DFT results

With DFT-HSE06, we obtain for trigonal PbSn₂Ba₃O₉ in No. 164 a V/N of 14.5 Å³/atom. Calculations on monoclinic SnW₂S₅Te in No. 8 with DFT (LDA) (remark: doubtful: it includes the strain energy of another functional's geometry) yield a heat of formation of -0.52 eV per atom.